DFT results

wurtzite GaN in P63mc, interstitial Au, charge +2, spin 1/2, about Cs symmetry, nucleus: Ga with 4 N at 1.89 to 1.93 Å, 1.89 Å from the atom with the most spin, mean of 2 alike by PBEsol on HSE06 geometries => ⁶⁹Ga quadrupole coupling constant 19.5 MHz, atomic spin population (Voronoi partitioning) -0.001 electrons